{"formula": "half-Heusler LiMgBi", "sg": "F-43m", "xc": "diffusion Monte Carlo on cohesion (with LDA's fixed nodes)", "DMC atomization energy per atom [eV per atom]": 2.42}
{"formula": "Cs4(CN)Br3", "sg": "R3m", "xc": "diffusion Monte Carlo on cohesion (with LDA's fixed nodes)", "DMC atomization energy per atom [eV per atom]": 3.69}
{"formula": "BaMg2Sb2", "sg": "P-3m1", "xc": "diffusion Monte Carlo on cohesion (with LDA's fixed nodes)", "DMC atomization energy per atom [eV per atom]": 2.97}
{"formula": "Mg2Si5N8", "sg": "Cc", "xc": "diffusion Monte Carlo on cohesion (with LDA's fixed nodes)", "DMC atomization energy per atom [eV per atom]": 5.62}
{"formula": "SbO2F", "sg": "P21/c", "xc": "diffusion Monte Carlo on cohesion (with LDA's fixed nodes)", "DMC atomization energy per atom [eV per atom]": 4.11}
{"formula": "aluminum trifluoride", "sg": "Cmcm", "xc": "diffusion Monte Carlo on cohesion (with LDA's fixed nodes)", "DMC atomization energy per atom [eV per atom]": 5.47, "experiment": "AlF3 (R-3c): cohesive energy 510 kcal/mol, or 5.53 eV per atom (298 K)"}
{"formula": "magnesium metaborate", "sg": "P21/c", "xc": "diffusion Monte Carlo on cohesion (with LDA's fixed nodes)", "DMC atomization energy per atom [eV per atom]": 6.30}
{"formula": "Mg2Al2C2S", "sg": "R-3m", "xc": "diffusion Monte Carlo on cohesion (with LDA's fixed nodes)", "DMC atomization energy per atom [eV per atom]": 4.63}
{"formula": "Cs26Al2P6Te7", "sg": "P-3", "xc": "diffusion Monte Carlo on cohesion (with LDA's fixed nodes)", "DMC atomization energy per atom [eV per atom]": 2.43}
{"formula": "B3 aluminium phosphide", "xc": "diffusion Monte Carlo on cohesion (with LDA's fixed nodes)", "DMC atomization energy per atom [eV per atom]": 4.20, "experiment": "cohesive energy 198 kcal/mol, or 4.29 eV per atom (zincblende)"}
{"formula": "Ca2MgO3", "sg": "P-3m1", "xc": "diffusion Monte Carlo on cohesion (with LDA's fixed nodes)", "DMC atomization energy per atom [eV per atom]": 5.28}
{"formula": "Sc2ZrO4F2", "sg": "Pbca", "xc": "diffusion Monte Carlo on cohesion (with LDA's fixed nodes)", "DMC atomization energy per atom [eV per atom]": 6.88}